LAK gives cubic PbCdCs2Br6 (Fm-3m) ((001) biaxial strain, ε∥ = +2%, ε⊥ = 0) an electron effective mass m* of 0.30 m_0.